Calculated properties

Calculations on ZrMgN2 [R-3m, rhombohedral] with HSE06@PBE yield a calculated band gap of 2.21 eV.
With DFT (PBEsol), we obtain for the (010) surface plane of MoW2Ge3Si3 [Cm, monoclinic] (thickness t = 9.3 Å) a density of states within about 0.2 eV of the Fermi level of 0.594 states/eV per atom.
With RPBE, we obtain for a neutral C vacancy (site 4 of 4) in Si8C5Ge3 [P-4] (32-atom cell, from the pure elements) (remark: doubtful: it includes the strain energy of another functional's geometry) a defect formation energy of 2.40 eV.
With DFT (PBE), we obtain for a sheet of SnZrS4 an electron affinity of 6.29 eV.